crystal; symmetry; method; Debye temperature Θ_D from the average sound velocity [K]; measured
BaSr3Pt4Te4; C2/m; r2SCAN; 195.7; -
monoclinic SnGe2Si4C3; Cm; PET-MAD-S 1.6 (machine-learned potential); 553.3; -
monoclinic ordered InGaS1.5Se1.5; C2; PBEsol; 235.2; -
monoclinic Sn2PdAg7Au2; Cm; MACE-MPA-0 (machine-learned potential); 168.0; -
monoclinic CaSrBa4O6; C2/m; LDA; 365.7; -
α-diniobium carbide; Pnma; PBEsol; 544.5; Nb2C (phase not stated): Debye temperature 411 K
YScAuAg; P4mm; PBEsol; 246.6; -
tetragonal ordered Ga0.2Al0.8N; I-4; PBEsol; 823.0; -
Ba6Au3AsP2; Immm; PBEsol; 196.8; -
ZrSnSiGeO8; I-4m2; SevenNet-0 (machine-learned potential); 574.0; -
monoclinic Ti2HfMg3N6; C2/m; PBEsol; 779.5; -
orthorhombic GaZn2Hf2; Cmmm; PBEsol; 329.2; -
orthorhombic ordered Cs2MgSn0.5Si0.5; Amm2; HSE06; 114.7; -
orthorhombic VMgO3; Cmcm; PBEsol; 477.9; -
monoclinic zirconium diselenide; C2/m; r2SCAN; 272.6; -
tetragonal Pb2IrCoNb2; P-4m2; r2SCAN; 277.8; -